Formula  Symmetry  Case  Functional  Remark  Site spin magnetisation (Voronoi-cell integration) [electrons]
beta-Si3N4  P63/m  Ge on N's site, charge +2, spin 1/2, on the N site with 3 Si at a mean 1.73 Å, about C1 symmetry, nucleus: Si with 3 N at 1.70 to 1.71 Å and 1 Ge at 2.23 Å, 2.23 Å from the atom with the most spin  DD-PBE0 on HSE06 geometries  this charge is never the stable one  0.030